| Compound | Symmetry | System | Theory | Remark | Result | experiment |
|---|---|---|---|---|---|---|
| antifluorite magnesium germanide | #225 | - | WC | - | heat of formation -0.3 eV/atom | formation enthalpy = -115 kJ/mol |
| Cs₂FBr | #127 | - | DFT-LDA | - | heat of formation -2.4 eV/atom | - |
| PdS | P63/mmc | - | MACE-MPA-0 (machine-learned potential) | - | heat of formation -0.2 eV/atom | PdS (P42/m): formation enthalpy = -75 kJ/mol |
| ZrMoTeO₈ | #156 | - | HSE06@PBE | - | theoretical E_gap 4.9 eV | - |
| magnesium hafnate | #99 | - | DFT-LDA | - | theoretical Eg^dir 2.237 eV | - |
| WMo₃S₈ | #44 | +1.2% biaxial strain in the (010) plane | GFN1-xTB (tight binding) | doubtful: it relaxed to a cell whose proportions differ from the given one's by over 8% | atomic volume 18 Å^3/atom | - |
| Hf₃P₂S₃ | #189 | - | revPBE | - | atomic volume 20 Å^3/atom | - |
| PbZnSeTe | #160 | - | DFT-LDA | - | lowest zone-centre optic mode frequency (negative when imaginary) 22.21 cm-1 | - |
| Sc₃InN₄ | #12 | -1.5% biaxial strain in the (001) plane | GGA-PBE | - | directionally averaged hole effective mass (harmonic mean) 0.631 m₀; E_strain 6.959 meV per atom; direction-averaged in-plane stress σip (positive for tension) -6.293 GPa | - |
| MgCo6Ge6 | P6/mmm | +3.6% uniaxial strain along [11-20] | r²SCAN | - | avg. transverse strain εT -0.707 % | - |
| cubic rubidium lead bromide | #221 | at 2 GPa | SCAN | - | theoretical Eg^dir 1.555 eV | - |
| calcium metaniobate | #225 | - | PBE+U | doubtful | directionally averaged hole effective mass (harmonic mean) 1.518 m₀ | - |
| TaNbC₂ | #8 | on the lattice of TaNbN2 | GGA-PBE | - | N(E) within ~0.4 eV of EF 0.317 states/eV per atom | - |
| Y₂ScInN₄ | #99 | - | PET-OMAD-S (machine-learned potential) | without LO-TO splitting | highest phonon wavenumber at q = 0 (without LO–TO splitting) 614 cm-1 | - |
| Ba₂HfPbO₆ | #123 | - | AM05+U | doubtful: the gap is so narrow that the bands may be inverted | directionally averaged hole effective mass (harmonic mean) 1.401 m₀ | - |
| KNa₂SbBr₆ | #83 | - | PBE+D3(BJ) | - | conduction-band effective mass 0.18 m₀ | - |